S1 Sc2 Te2 (R3̄m, no. 166); vdW-DF-cx (remark: doubtful: it includes the strain energy of another functional's geometry); energy of formation: -1.5 eV/atom
SrCa₂LaRh intermetallic (P4/mmm, no. 123); DFT (PBEsol); energy of formation: -0.2 eV/atom
Ga5AlP2Sb4 (P3m1); vdW-DF2 (remark: doubtful: it includes the strain energy of another functional's geometry); energy of formation: -0.1 eV/atom
C1 N3 Nb2 W2 (Pmm2, no. 25); PET-OMAD-S (machine-learned potential); energy of formation: -0.6 eV/atom
Na4Mg2Zn2Sb3As (Fmm2); PET-OMAD-S (machine-learned potential); energy of formation: -0.3 eV/atom
Zr₆PtAg intermetallic (Pm3̄, no. 200); DFT (PBEsol); energy of formation: -0.3 eV/atom
ScAgCuSi (F-43m); r2SCAN meta-GGA; energy of formation: -0.2 eV/atom
ordered WGe₀.₅Si₁.₅ (P4/nmm, no. 129); AM05 (remark: doubtful: it includes the strain energy of another functional's geometry); energy of formation: -0.4 eV/atom